First-principles data

NaCl-type BAs; HSE06; theoretical band gap: 0.00 eV [lab value: BAs (F-43m): band gap = 1.8 eV (approximate value)]
Al₃Ag₂La (P6/mmm, hexagonal); PET-OMAD-S (machine-learned potential) (remark: without LO-TO splitting); highest optical phonon frequency at Γ: 359 cm^-1
NbS2 (R-3m); r2SCAN+D3(BJ); a-axis lattice constant: 3.370 angstrom; c-axis length: 18.13 angstrom; ρ: 4.386 g/cm3; average distance from each atom to its closest neighbor: 2.473 angstrom; mean separation ⟨d⟩ between niobium and its 6 closest neighbors: 2.473 angstrom [lab value: NbS2 (rhombohedral, R3m): density = 4.4 g/cm³ (298 K)]
CoTa₅ (P4/mmm, tetragonal); PET-OMat-S (machine-learned potential); atomic volume: 16.9 Å³/atom